compound & space group & system & method & remark & result & experiment \\
\hline
wurtzite cadmium(II) telluride & P6$_{3}$mc & (0001) plane strained biaxially by +3% & revPBE & - & directionally averaged hole effective mass (harmonic mean) 0.145 mₑ; strain energy 12.32 meV per atom; mean in-plane normal stress in the tension-positive convention 1.701 GPa & unstrained CdTe (zincblende, F-43m): hole mass 0.66 m_e (77 K) \\
Sr$_{3}$Ti$_{2}$SnO$_{9}$ & P-3m1 & - & PBE & doubtful & directionally averaged hole effective mass (harmonic mean) 1.137 mₑ & - \\
CsRbH$_{2}$ & P4/mmm & - & PBE & - & directionally averaged hole effective mass (harmonic mean) 0.770 mₑ; Hill-averaged shear modulus G$_{H}$ 7.48 GPa; E$_{Hill}$ 17.99 GPa; second-order elastic constant C$_{11}$ 19.69 GPa; second-order elastic constant C$_{12}$ 6.40 GPa & - \\
GeSi$_{7}$ & R3m & - & PBEsol & - & directionally averaged hole effective mass (harmonic mean) 0.201 mₑ & - \\